[DFT-LDA] BiPt6Sb in I4mm (remark: doubtful: it includes the strain energy of another functional's geometry): formation enthalpy = -0.03 eV/atom
[MACE-MPA-0 (machine-learned potential)] GaInLaPd in Cmmm: compression modulus = 68 GPa